Computed values

SSe$_3$Ti$_2$ (No. 6), -3% strain applied along the [100] axis by rVV10 => lattice parameter along the a axis 5.840 Å, b 3.556 Å, lattice parameter c 6.158 Å, volumetric mass density 4.736 g/cc, average nearest-neighbor distance 2.508 Å, shortest Se nearest-neighbour distance 2.569 Å